Computed values

compound, system, method, remark, result
"H diffusion along the coincident-site Ir(111)/TaN(0001) heterointerface (N-terminated, WC-type TaN)", "16:13 supercell match, relative rotation 13.9°, with the strain (2.7% and 2.7%) applied to TaN", DFT-PBEsol, the same calculation in r2SCAN missed its lab check; an idealized interface, migration barrier of the interstitial H (along [-101]) 0.91 eV; migration barrier of the interstitial H (along [1-21]) 0.91 eV
hydrogen diffusing through bulk aluminum, -, DFT-PBEsol, the same calculation in r2SCAN missed its lab check, migration barrier of the interstitial H 0.17 eV